Compound; Symmetry; Functional; Elastic constant C44 [GPa]; Hill-averaged Poisson ratio; Longitudinal sound velocity v_l (polycrystalline) [km s⁻¹]; Polycrystalline transverse sound velocity [km s⁻¹]; Debye characteristic temperature from elastic data [K]
Cd3ZnSTe3; R3m; Stillinger-Weber (force field); 20.61; 0.296; 3.752; 2.020; 215.8